DFT results

Within PBE+D3(BJ), MoW2TaSe8 in #25 is found to have a N(E) within ~0.4 eV of EF of 0.259 states/eV per atom.
CsCl-type AlRh was studied in RPBE, where its N(E) within ~0.4 eV of EF equals 0.301 states/eV per atom.
MoW2GeSi5 in #8 was studied in AM05, where its N(E) within ~0.4 eV of EF equals 0.140 states/eV per atom.
Within MS2, a Ga dopant on a Sn site (GaSn) (next to 2 C) in Sn2Si2CGe3 in #25 (25% Ga-doped) is found to have a N(E) within ~0.4 eV of EF of 0.148 states/eV per atom.
Within PBE+D2, a neutral H interstitial (H_i) in fcc Pd (periodic cell with 27 atoms) (remark: doubtful: the average over energy may be far from the value at the Fermi level itself, and can even change the other way) is found to have a N(E) within ~0.4 eV of EF of 1.473 states/eV per atom.
Within SCC-DFTB (tight binding), the neutral Ag self-interstitial (Ag_i) in dhcp Ag (periodic cell with 36 atoms) is found to have a N(E) within ~0.4 eV of EF of 0.305 states/eV per atom.
Within TPSS, a neutral missing Ge atom (VGe) (site 1 of 2) in Ge2PbC3 in #156 (periodic cell with 24 atoms) is found to have a N(E) within ~0.4 eV of EF of 0.155 states/eV per atom.
Within GGA-PBE, NbTaN2 in #164 (with +1.2% equibiaxial strain applied parallel to (0001)) is found to have a N(E) within ~0.4 eV of EF of 0.206 states/eV per atom.
Within GGA-PBE, a neutral missing Ti atom (VTi) in Ti2SiGe in #12 (periodic cell with 32 atoms) is found to have a N(E) within ~0.4 eV of EF of 0.643 states/eV per atom.
Within r²SCAN, a Zr dopant on a Ti site (ZrTi) in AlTiO3 in #148 (substituted fraction x = 1/8) is found to have a N(E) within ~0.4 eV of EF of 0.152 states/eV per atom, a spin polarisation of the electronic states near the Fermi level of 97.78 %, a total spin moment per cell of 8 Bohr magnetons and a maximum site-projected spin moment of 0.791 Bohr magnetons.
A neutral Mo-on-Zr antisite (MoZr) (site 1 of 2) in MoZr3C4 in #166 (periodic cell with 32 atoms) was studied in GGA-PBEsol, where its N(E) within ~0.4 eV of EF equals 0.291 states/eV per atom.
Within r²SCAN, ScTh3 in #221 (remark: doubtful) is found to have a N(E) within ~0.4 eV of EF of 1.466 states/eV per atom and a mixing energy relative to Th and Sc in the Fm-3m structure of 46.72 meV atom⁻¹.
In5PSb4 in #160 was studied in GGA-PBEsol (remark: doubtful: it relaxed to a cell whose proportions differ from the given one's by over 8%), where its N(E) within ~0.4 eV of EF equals 0.057 states/eV per atom.
Within r2SCAN+rVV10, MnNiP in P-62m is found to have a N(E) within ~0.4 eV of EF of 0.564 states/eV per atom, a spin polarisation of the electronic states near the Fermi level of -22.75 % and a maximum site-projected spin moment of 2.953 Bohr magnetons.
Within GGA-PBEsol, a P dopant on a C site (PC) in Hf4C3N in #221 (substituted fraction x = 1/12) (remark: doubtful: the k-mesh, or the interpolation on it, may be too coarse) is found to have a N(E) within ~0.4 eV of EF of 0.199 states/eV per atom.
Within rVV10, epsilon-Fe2N-type W2C is found to have a N(E) within ~0.4 eV of EF of 0.557 states/eV per atom.
Within GGA-PBE, PtCu3 in Pm-3m is found to have a N(E) within ~0.4 eV of EF of 0.424 states/eV per atom, a G_Hill of 54.94 GPa, a VRH-averaged elastic modulus E of 148.7 GPa, a C11 of 210.6 GPa, a C12 of 147.9 GPa and a C44 of 79.95 GPa.
A neutral Ge-on-Si antisite (GeSi) (next to 4 C) in Si2CGe in #160 (periodic cell with 32 atoms) was studied in PBEsol+D3, where its N(E) within ~0.4 eV of EF equals 0.205 states/eV per atom.
Within GGA-PBE, a neutral missing Co atom (VCo) (next to 8 Co and 4 Fe) in Co4Fe in #139 (periodic cell with 25 atoms) is found to have a N(E) within ~0.4 eV of EF of 1.126 states/eV per atom, a spin polarisation of the electronic states near the Fermi level of -61.04 %, a total spin moment per cell of 44.1 Bohr magnetons and a maximum site-projected spin moment of 2.603 Bohr magnetons.
A P dopant on a C site (PC) in Zr2HfCN2 in #164 (substituted fraction x = 1/4) was studied in AM05, where its N(E) within ~0.4 eV of EF equals 0.305 states/eV per atom.
A Bi dopant on a Te site (BiTe) in ReTe2 in #205 (12.5% Bi-doped) was studied in r2SCAN+rVV10, where its N(E) within ~0.4 eV of EF equals 0.860 states/eV per atom.
Within GGA-PBE, a Ga dopant on a Si site (GaSi) in PbSiGe2 in #115 (substituted fraction x = 1/8) (remark: doubtful) is found to have a N(E) within ~0.4 eV of EF of 0.148 states/eV per atom.
Within PW91, a neutral missing Ni atom (VNi) in Ni2La2Mg in #127 (periodic cell with 30 atoms) is found to have a N(E) within ~0.4 eV of EF of 0.762 states/eV per atom.
A C dopant on a N site (CN) in WTiN2 in #187 (25% C-doped) was studied in GGA-PBEsol, where its N(E) within ~0.4 eV of EF equals 0.402 states/eV per atom.